First-principles data

aluminum replacing zirconium paired with a vacancy of oxygen at the 180-degree domain wall on (010) in polar orthorhombic (Pca21) ZrO2, tetragonal mode preserved across the wall, polar layers in registry, q = +1, defect pair at (0, 0, 0) and (0.25, -0.25, -0.25) in the nonpolar parent cell, 3-fold coordinated O site, one pair per 54 Å² of wall by r2SCAN on r2SCAN+rVV10 geometries (remark: not checked against measurements; uncorrected for its images' field, which can attract the wall) -> energy difference between the two domains (absolute value) 0.152 eV